DFT results

r²SCAN+D4 run on Bi3SbTe6 (R3m) finished: compression modulus = 27 GPa
DFT (PBEsol) run on LuRh3B (Pm-3m, cubic) finished: compression modulus = 211 GPa
r²SCAN+rVV10 run on Mg2SeS (I-42d, tetragonal) finished: compression modulus = 56 GPa
r²SCAN+rVV10 run on Rb2LiPO4 (Cmc2_1, orthorhombic) finished: compression modulus = 45 GPa
r²SCAN+U run on Ba6La2Fe4O15 (Cc, monoclinic) finished: compression modulus = 87 GPa
r2SCAN meta-GGA run on Sc7V8MoO32 (C2, monoclinic) finished: compression modulus = 154 GPa
r²SCAN+rVV10 run on NiRu11O48 (P1, triclinic) finished: compression modulus = 17 GPa
r2SCAN meta-GGA run on Sr2CuN2 (I4/mmm, tetragonal) finished: compression modulus = 75 GPa